DFT results

1. the aqueous cleavage of the Si-O bond of Si(OSiH3)F2-OSiH3 (a cluster model of SiO2) by water (helped by ethylenediamine), 3 further explicit waters, etchant at 1 mol/L, associative path: r²SCAN-D4/SMD//B3LYP-D4 (remark: this method missed its lab check) ΔG‡(25 °C, largest rise from reactants or any earlier minimum) 43.0 kJ mol⁻¹, per-bond log10 TST rate (rate in s⁻¹) for 1 M etchant at T = 25 °C 5.3
2. Ge-O bond breaking by H3PO4(aq) in GeO2 modeled as a Ge(OH)F2-OGe(OH)3 cluster, 1 M etchant, 3 more waters treated explicitly, associative channel: r²SCAN-D4/SMD//B3LYP-D4 (remark: this method missed its lab check) Gibbs free energy barrier at 25 °C (largest rise from the reactants or any preceding minimum, including off-path minima) 33.3 kJ mol⁻¹, per-bond log10 TST rate (rate in s⁻¹) for 1 M etchant at T = 25 °C 7.0